formula, space group, system, theory, mean lattice thermal conductivity at 300 K by the Boltzmann equation in a learned potential [W/(m K)], lattice thermal conductivity in its best direction at 300 K by the Boltzmann equation in a learned potential [W/(m K)], lattice thermal conductivity in its worst direction at 300 K by the Boltzmann equation in a learned potential [W/(m K)], ratio of the best direction's lattice thermal conductivity to the worst's at 300 K by the Boltzmann equation in a learned potential, mean lattice thermal conductivity with one isotope of each element at 300 K by the Boltzmann equation in a learned potential [W/(m K)], "mean width of the phonons, as a share of their frequency, at 300 K by the Boltzmann equation in a learned potential [%]"
PbSb2O6-type CaSb2O6, P-31m, temperature: 300, "Boltzmann equation in PET-MAD, on a structure that the potential relaxed and DFT didn't", 14.39, 18.29, 6.57, 2.78, 14.56, 0.8
NaAlSi2S6, Cc, temperature: 300, "Boltzmann equation in PET-MAD, on a structure that the potential relaxed and DFT didn't", 0.95, 1.27, 0.61, 2.08, 0.96, 4.2
LiGaF3, "P-31m, No. 162", temperature: 300, "Boltzmann equation in PET-MAD, on a structure that the potential relaxed and DFT didn't", 3.86, 4.35, 3.61, 1.20, 3.87, 5.6
SrMg2WN4, I-42m, temperature: 300, "Boltzmann equation in PET-MAD, on a structure that the potential relaxed and DFT didn't", 10.67, 12.44, 7.12, 1.75, 10.83, 1.3